Crystal & Space group & Case & Theory & Remark & Surface energy σ (at mid-range chemical potentials) [J/m^2] \\
\hline
(111) TiSi surface & Pnma, #62 & outer planes as cut: Ti/Si/Ti/Ti at depths of 0.0/0.1/0.4/0.7 Å, axes: 6.5 × 3.6 × 5.0 Å & optB88-vdW//rev-vdW-DF2 & not checked against measurements & 2.37 \\